DFT results

Calculations on Zr₁₀As₁₁ (P6̄m2) with r2SCAN yield a volume of 21.1 Å3/atom.
Calculations on YCr4C4 (P42/nmc) with r2SCAN yield a maximum on-site magnetic moment of 2.16 Bohr magnetons, a magnetic polarization J of 0.00 T, a magnitude of the spin polarisation of the Fermi-level density of states of 0.00 % and a ferromagnetic stabilization energy relative to the lowest competing magnetic order of -159 meV per magnetic atom.
With r2SCAN, we obtain for NaSr₇Ir₄Nb₄O₂₄ (R3) (remark: the magnetic order is undecided) a net spin moment of 0.02 μB per atom.
Calculations on Zr₅Ge₃Te (P2₁/c) with r2SCAN yield a net spin moment of 0.00 μB per atom.
With G0W0 with spin-orbit coupling, we obtain for MgPtAu₄Sc₂O₈ (C2/m) a theoretical bandgap of 1.81 eV.
With r2SCAN, we obtain for Th₃Pt₅ (P6̄2m) a volume of 22.0 Å3/atom.
With r2SCAN, we obtain for Ho₂ScRu₂Si₃ (C2/m) a mean formation energy of a set of vacancies of 2.47 eV.
Calculations on Ta₂AuB(010) (Cmcm) with r2SCAN yield a r2SCAN molecular adsorption energy of H₂O of -0.34 eV.